[LDA] w-GaN:Er with Er at 25% of cation sites, fully relaxed, single Ga₃₆Er₁₂N₄₈ SQS (remark: the same calculation in r2SCAN+rVV10 missed its lab check): optical permittivity perpendicular to c = 6.24, optical permittivity along c = 6.34